Relaxed structures from a DFT study of the reaction SiH2I2 → SiH2I* + I* (dissociative adsorption) on bare TiN(100)

They can include metastable forms and reference structures, such as a clean host or a free molecule. Learned potentials proposed many of the starting structures, and made any amorphous part.

A slab (H2I2N52SiTi52), relaxed in r2SCAN+rVV10 with the first 52 atoms held:
109
Lattice="10.77 0 0 0 10.77 0 0 0 22.5" pbc="T T F"
N 0 0 6
Ti 2.071 0.414 6
N 4.142 0.828 6
Ti 6.213 1.243 6
N 8.285 1.657 6
Ti 10.356 2.071 6
N 1.657 2.485 6
Ti 3.728 2.9 6
N 5.799 3.314 6
Ti 7.87 3.728 6
N 9.941 4.142 6
Ti 1.243 4.557 6
N 3.314 4.971 6
Ti 5.385 5.385 6
N 7.456 5.799 6
Ti 9.527 6.213 6
N 0.828 6.628 6
Ti 2.9 7.042 6
N 4.971 7.456 6
Ti 7.042 7.87 6
N 9.113 8.285 6
Ti 0.414 8.699 6
N 2.485 9.113 6
Ti 4.557 9.527 6
N 6.628 9.941 6
Ti 8.699 10.356 6
Ti 0 0 8.112
N 2.071 0.414 8.112
Ti 4.142 0.828 8.112
N 6.213 1.243 8.112
Ti 8.285 1.657 8.112
N 10.356 2.071 8.112
Ti 1.657 2.485 8.112
N 3.728 2.9 8.112
Ti 5.799 3.314 8.112
N 7.87 3.728 8.112
Ti 9.941 4.142 8.112
N 1.243 4.557 8.112
Ti 3.314 4.971 8.112
N 5.385 5.385 8.112
Ti 7.456 5.799 8.112
N 9.527 6.213 8.112
Ti 0.828 6.628 8.112
N 2.9 7.042 8.112
Ti 4.971 7.456 8.112
N 7.042 7.87 8.112
Ti 9.113 8.285 8.112
N 0.414 8.699 8.112
Ti 2.485 9.113 8.112
N 4.557 9.527 8.112
Ti 6.628 9.941 8.112
N 8.699 10.356 8.112
N 0.002 -0.001 10.244
Ti 2.072 0.417 10.228
N 4.14 0.832 10.247
Ti 6.208 1.259 10.232
N 8.283 1.66 10.244
Ti 10.354 2.078 10.227
N 1.659 2.491 10.249
Ti 3.739 2.923 10.236
Ti 7.849 3.728 10.231
N 9.943 4.144 10.247
Ti 1.265 4.578 10.233
N 3.315 4.971 10.242
Ti 5.363 5.363 10.234
N 7.455 5.798 10.248
Ti 9.548 6.215 10.229
Ti 2.887 7.018 10.237
N 4.968 7.451 10.248
Ti 7.045 7.864 10.225
N 9.115 8.284 10.244
Ti 0.42 8.682 10.232
N 2.487 9.11 10.248
Ti 4.556 9.526 10.227
N 6.628 9.942 10.242
Ti 8.7 10.356 10.23
N 5.797 3.314 10.258
N 0.83 6.627 10.257
Ti 0.002 0.003 12.239
Ti 4.143 0.828 12.247
Ti 8.285 1.661 12.244
Ti 1.655 2.485 12.245
Ti 9.942 4.149 12.244
Ti 7.454 5.795 12.244
Ti 4.974 7.459 12.241
Ti 9.114 8.28 12.244
Ti 2.484 9.112 12.248
Ti 6.629 9.939 12.237
N 3.718 2.885 12.335
N 1.234 4.542 12.335
N 5.392 5.4 12.34
N 9.513 6.212 12.348
N 2.911 7.056 12.341
N 2.07 0.416 12.386
N 6.219 1.227 12.35
N 10.356 2.072 12.384
Ti 5.804 3.309 12.367
N 7.883 3.73 12.353
Ti 3.314 4.973 12.382
Ti 0.824 6.63 12.37
N 7.043 7.87 12.383
N 0.411 8.714 12.352
N 4.559 9.527 12.384
N 8.699 10.356 12.384
Si 3.286 4.915 15.041
I 5.704 3.324 15.217
I 0.869 6.563 15.214
H 2.584 3.887 15.868
H 3.908 5.865 16.005

A slab (H2I2N52SiTi52), relaxed in r2SCAN+rVV10 with the first 52 atoms held:
109
Lattice="10.77 0 0 0 10.77 0 0 0 22.5" pbc="T T F"
N 0 0 6
Ti 2.071 0.414 6
N 4.142 0.828 6
Ti 6.214 1.243 6
N 8.285 1.657 6
Ti 10.356 2.071 6
N 1.657 2.485 6
Ti 3.728 2.9 6
N 5.799 3.314 6
Ti 7.87 3.728 6
N 9.942 4.142 6
Ti 1.243 4.557 6
N 3.314 4.971 6
Ti 5.385 5.385 6
N 7.456 5.799 6
Ti 9.527 6.214 6
N 0.828 6.628 6
Ti 2.9 7.042 6
N 4.971 7.456 6
Ti 7.042 7.87 6
N 9.113 8.285 6
Ti 0.414 8.699 6
N 2.485 9.113 6
Ti 4.557 9.527 6
N 6.628 9.942 6
Ti 8.699 10.356 6
Ti 0 0 8.112
N 2.071 0.414 8.112
Ti 4.142 0.828 8.112
N 6.214 1.243 8.112
Ti 8.285 1.657 8.112
N 10.356 2.071 8.112
Ti 1.657 2.485 8.112
N 3.728 2.9 8.112
Ti 5.799 3.314 8.112
N 7.87 3.728 8.112
Ti 9.942 4.142 8.112
N 1.243 4.557 8.112
Ti 3.314 4.971 8.112
N 5.385 5.385 8.112
Ti 7.456 5.799 8.112
N 9.527 6.214 8.112
Ti 0.828 6.628 8.112
N 2.9 7.042 8.112
Ti 4.971 7.456 8.112
N 7.042 7.87 8.112
Ti 9.113 8.285 8.112
N 0.414 8.699 8.112
Ti 2.485 9.113 8.112
N 4.557 9.527 8.112
Ti 6.628 9.942 8.112
N 8.699 10.356 8.112
N 10.768 0.002 10.242
Ti 2.07 0.412 10.23
N 4.142 0.828 10.243
Ti 6.211 1.26 10.235
Ti 10.346 2.093 10.223
N 1.656 2.485 10.245
Ti 3.734 2.904 10.229
Ti 7.875 3.746 10.244
Ti 1.221 4.553 10.219
N 3.314 4.97 10.246
Ti 5.41 5.383 10.229
N 7.458 5.801 10.24
Ti 9.518 6.188 10.229
N 0.83 6.625 10.246
Ti 2.917 7.041 10.243
Ti 7.039 7.852 10.234
N 9.115 8.281 10.246
Ti 0.418 8.691 10.224
N 2.488 9.11 10.244
Ti 4.56 9.519 10.236
N 6.628 9.943 10.244
Ti 8.698 10.36 10.227
N 8.281 1.663 10.251
N 5.802 3.317 10.254
N 9.938 4.142 10.266
N 4.975 7.454 10.252
Ti 4.137 0.828 12.241
Ti 1.647 2.491 12.248
Ti 3.308 4.966 12.244
Ti 0.828 6.617 12.247
Ti 9.122 8.293 12.238
Ti 2.486 9.105 12.245
Ti 6.628 9.951 12.238
Ti 0.001 10.769 12.236
Ti 8.286 1.668 12.255
N 10.357 2.051 12.326
N 3.711 2.892 12.349
Ti 5.784 3.308 12.318
N 7.869 3.725 12.349
N 1.259 4.558 12.323
N 5.367 5.378 12.276
Ti 7.487 5.808 12.346
Ti 4.976 7.446 12.304
N 7.053 7.901 12.344
N 2.068 0.411 12.385
N 6.21 1.24 12.386
Ti 9.945 4.137 12.421
N 9.533 6.228 12.353
N 2.898 7.036 12.391
N 0.417 8.699 12.384
N 4.557 9.53 12.389
N 8.702 10.357 12.385
H 5.228 6.98 14.478
Si 6.508 6.123 14.736
I 10.128 4.017 15.187
I 5.422 3.858 15.308
H 6.843 6.631 16.105

A slab (H2I2N52SiTi52), relaxed in r2SCAN+rVV10 with the first 52 atoms held:
109
Lattice="10.77 0 0 0 10.77 0 0 0 22.5" pbc="T T F"
N 0 0 6
Ti 2.071 0.414 6
N 4.142 0.828 6
Ti 6.213 1.243 6
N 8.285 1.657 6
Ti 10.356 2.071 6
N 1.657 2.485 6
Ti 3.728 2.9 6
N 5.799 3.314 6
Ti 7.87 3.728 6
N 9.941 4.142 6
Ti 1.243 4.557 6
N 3.314 4.971 6
Ti 5.385 5.385 6
N 7.456 5.799 6
Ti 9.527 6.213 6
N 0.828 6.628 6
Ti 2.9 7.042 6
N 4.971 7.456 6
Ti 7.042 7.87 6
N 9.113 8.285 6
Ti 0.414 8.699 6
N 2.485 9.113 6
Ti 4.557 9.527 6
N 6.628 9.941 6
Ti 8.699 10.356 6
Ti 0 0 8.112
N 2.071 0.414 8.112
Ti 4.142 0.828 8.112
N 6.213 1.243 8.112
Ti 8.285 1.657 8.112
N 10.356 2.071 8.112
Ti 1.657 2.485 8.112
N 3.728 2.9 8.112
Ti 5.799 3.314 8.112
N 7.87 3.728 8.112
Ti 9.941 4.142 8.112
N 1.243 4.557 8.112
Ti 3.314 4.971 8.112
N 5.385 5.385 8.112
Ti 7.456 5.799 8.112
N 9.527 6.213 8.112
Ti 0.828 6.628 8.112
N 2.9 7.042 8.112
Ti 4.971 7.456 8.112
N 7.042 7.87 8.112
Ti 9.113 8.285 8.112
N 0.414 8.699 8.112
Ti 2.485 9.113 8.112
N 4.557 9.527 8.112
Ti 6.628 9.941 8.112
N 8.699 10.356 8.112
N 10.769 0 10.245
Ti 2.066 0.418 10.221
N 4.144 0.828 10.242
Ti 6.232 1.242 10.224
Ti 10.336 2.074 10.226
N 1.654 2.489 10.247
Ti 3.73 2.914 10.226
N 5.801 3.314 10.249
Ti 7.873 3.709 10.226
Ti 1.258 4.572 10.245
N 3.315 4.97 10.239
Ti 5.365 5.389 10.24
N 7.456 5.796 10.246
Ti 9.541 6.21 10.231
Ti 2.9 7.021 10.237
Ti 7.033 7.872 10.233
N 9.11 8.286 10.244
Ti 0.416 8.687 10.231
N 2.484 9.111 10.246
Ti 4.556 9.512 10.242
N 6.625 9.939 10.248
Ti 8.693 10.375 10.226
N 8.284 1.658 10.261
N 9.946 4.145 10.25
N 0.83 6.627 10.254
N 4.969 7.454 10.252
Ti 10.762 0.006 12.245
Ti 4.137 0.826 12.234
Ti 1.658 2.484 12.242
Ti 7.462 5.802 12.236
Ti 9.109 8.283 12.237
Ti 2.476 9.126 12.246
N 6.198 1.236 12.334
N 10.369 2.075 12.34
Ti 5.815 3.299 12.251
N 7.87 3.74 12.338
Ti 9.941 4.139 12.255
Ti 3.325 4.938 12.349
N 5.415 5.375 12.347
Ti 0.821 6.638 12.318
N 2.891 7.061 12.281
Ti 4.964 7.458 12.304
Ti 6.628 9.947 12.254
N 8.7 10.342 12.337
N 2.067 0.417 12.381
Ti 8.286 1.657 12.41
N 3.734 2.887 12.38
N 1.241 4.546 12.377
N 9.522 6.214 12.384
N 7.044 7.87 12.387
N 0.404 8.715 12.35
N 4.549 9.532 12.39
H 4.509 7.219 14.469
Si 3.656 5.946 14.736
I 8.243 1.656 15.184
I 1.383 7.018 15.319
H 4.167 5.632 16.109

A slab (H2I2N52SiTi52), relaxed in r2SCAN+rVV10 with the first 52 atoms held:
109
Lattice="10.77 0 0 0 10.77 0 0 0 22.5" pbc="T T F"
N 0 0 6
Ti 2.071 0.414 6
N 4.142 0.828 6
Ti 6.213 1.243 6
N 8.285 1.657 6
Ti 10.356 2.071 6
N 1.657 2.485 6
Ti 3.728 2.9 6
N 5.799 3.314 6
Ti 7.87 3.728 6
N 9.941 4.142 6
Ti 1.243 4.557 6
N 3.314 4.971 6
Ti 5.385 5.385 6
N 7.456 5.799 6
Ti 9.527 6.213 6
N 0.828 6.628 6
Ti 2.9 7.042 6
N 4.971 7.456 6
Ti 7.042 7.87 6
N 9.113 8.285 6
Ti 0.414 8.699 6
N 2.485 9.113 6
Ti 4.557 9.527 6
N 6.628 9.941 6
Ti 8.699 10.356 6
Ti 0 0 8.112
N 2.071 0.414 8.112
Ti 4.142 0.828 8.112
N 6.213 1.243 8.112
Ti 8.285 1.657 8.112
N 10.356 2.071 8.112
Ti 1.657 2.485 8.112
N 3.728 2.9 8.112
Ti 5.799 3.314 8.112
N 7.87 3.728 8.112
Ti 9.941 4.142 8.112
N 1.243 4.557 8.112
Ti 3.314 4.971 8.112
N 5.385 5.385 8.112
Ti 7.456 5.799 8.112
N 9.527 6.213 8.112
Ti 0.828 6.628 8.112
N 2.9 7.042 8.112
Ti 4.971 7.456 8.112
N 7.042 7.87 8.112
Ti 9.113 8.285 8.112
N 0.414 8.699 8.112
Ti 2.485 9.113 8.112
N 4.557 9.527 8.112
Ti 6.628 9.941 8.112
N 8.699 10.356 8.112
Ti 2.068 0.41 10.227
N 4.147 0.826 10.243
Ti 6.236 1.248 10.222
Ti 10.335 2.065 10.223
N 1.653 2.484 10.241
Ti 3.732 2.9 10.224
N 5.8 3.315 10.247
Ti 7.871 3.726 10.224
Ti 1.236 4.558 10.227
N 3.316 4.972 10.245
Ti 5.403 5.397 10.238
N 7.456 5.797 10.235
Ti 9.506 6.218 10.239
N 0.825 6.627 10.248
Ti 2.909 7.045 10.237
Ti 7.052 7.857 10.233
Ti 0.402 8.694 10.239
N 2.485 9.111 10.247
Ti 4.564 9.516 10.241
N 6.63 9.94 10.249
Ti 8.698 10.361 10.233
N -0.001 10.768 10.248
N 8.285 1.657 10.26
N 9.939 4.143 10.251
N 4.975 7.456 10.253
N 9.112 8.286 10.256
Ti 4.141 0.823 12.236
Ti 1.66 2.486 12.234
Ti 5.804 3.298 12.249
Ti 3.31 4.97 12.238
Ti 0.82 6.625 12.246
Ti 2.485 9.109 12.246
Ti 10.765 0.006 12.251
N 6.202 1.239 12.347
N 10.377 2.073 12.328
N 7.865 3.737 12.324
Ti 9.937 4.134 12.258
N 5.362 5.364 12.343
Ti 7.459 5.772 12.34
Ti 4.984 7.462 12.305
N 7.041 7.888 12.279
Ti 9.114 8.291 12.321
Ti 6.635 9.961 12.252
N 8.703 10.36 12.328
N 2.073 0.415 12.384
Ti 8.288 1.661 12.408
N 3.727 2.896 12.382
N 1.243 4.552 12.385
N 9.534 6.207 12.374
N 2.897 7.038 12.39
N 0.42 8.7 12.387
N 4.558 9.533 12.391
H 5.502 7.393 14.471
Si 6.78 6.538 14.736
I 8.375 1.837 15.175
I 8.457 8.398 15.314
H 6.423 6.028 16.098

A slab (H2I2N52SiTi52), relaxed in r2SCAN+rVV10 with the first 52 atoms held:
109
Lattice="10.77 0 0 0 10.77 0 0 0 22.5" pbc="T T F"
N 0 0 6
Ti 2.071 0.414 6
N 4.142 0.828 6
Ti 6.214 1.243 6
N 8.285 1.657 6
Ti 10.356 2.071 6
N 1.657 2.485 6
Ti 3.728 2.9 6
N 5.799 3.314 6
Ti 7.87 3.728 6
N 9.942 4.142 6
Ti 1.243 4.557 6
N 3.314 4.971 6
Ti 5.385 5.385 6
N 7.456 5.799 6
Ti 9.527 6.214 6
N 0.828 6.628 6
Ti 2.9 7.042 6
N 4.971 7.456 6
Ti 7.042 7.87 6
N 9.113 8.285 6
Ti 0.414 8.699 6
N 2.485 9.113 6
Ti 4.557 9.527 6
N 6.628 9.942 6
Ti 8.699 10.356 6
Ti 0 0 8.112
N 2.071 0.414 8.112
Ti 4.142 0.828 8.112
N 6.214 1.243 8.112
Ti 8.285 1.657 8.112
N 10.356 2.071 8.112
Ti 1.657 2.485 8.112
N 3.728 2.9 8.112
Ti 5.799 3.314 8.112
N 7.87 3.728 8.112
Ti 9.942 4.142 8.112
N 1.243 4.557 8.112
Ti 3.314 4.971 8.112
N 5.385 5.385 8.112
Ti 7.456 5.799 8.112
N 9.527 6.214 8.112
Ti 0.828 6.628 8.112
N 2.9 7.042 8.112
Ti 4.971 7.456 8.112
N 7.042 7.87 8.112
Ti 9.113 8.285 8.112
N 0.414 8.699 8.112
Ti 2.485 9.113 8.112
N 4.557 9.527 8.112
Ti 6.628 9.942 8.112
N 8.699 10.356 8.112
Ti 2.075 0.416 10.224
N 4.145 0.831 10.248
Ti 6.221 1.244 10.24
Ti 10.339 2.064 10.235
N 1.656 2.484 10.241
Ti 3.749 2.904 10.222
Ti 7.852 3.717 10.236
N 9.936 4.14 10.247
Ti 1.245 4.555 10.227
N 3.316 4.971 10.245
Ti 5.393 5.372 10.227
Ti 9.522 6.221 10.237
N 0.827 6.626 10.243
Ti 2.9 7.041 10.228
N 4.975 7.456 10.248
Ti 7.052 7.885 10.241
Ti 0.399 8.694 10.229
N 2.488 9.115 10.24
Ti 4.578 9.537 10.226
N 6.627 9.944 10.242
Ti 8.676 10.345 10.234
N 10.766 10.768 10.244
N 8.282 1.654 10.255
N 5.801 3.313 10.262
N 7.457 5.8 10.251
N 9.111 8.283 10.253
Ti 1.648 2.482 12.235
Ti 9.939 4.141 12.242
Ti 3.322 4.964 12.249
Ti 0.834 6.626 12.24
Ti 4.971 7.459 12.244
Ti 2.493 9.116 12.233
Ti 0.011 10.765 12.242
Ti 4.136 0.842 12.253
N 6.201 1.252 12.309
Ti 8.288 1.65 12.305
N 3.705 2.898 12.318
N 5.381 5.401 12.34
Ti 7.453 5.796 12.255
Ti 9.12 8.278 12.325
N 0.433 8.697 12.347
N 8.719 10.355 12.281
N 2.071 0.415 12.383
N 10.361 2.068 12.386
Ti 5.8 3.317 12.403
N 7.88 3.73 12.362
N 1.244 4.553 12.382
N 9.533 6.206 12.384
N 2.901 7.042 12.385
N 7.034 7.864 12.374
N 4.547 9.527 12.381
Ti 6.599 9.942 12.355
H 8.296 1.1 14.508
Si 7.381 10.651 14.773
I 5.581 3.25 15.178
I 9.216 8.853 15.28
H 6.977 0.15 16.185
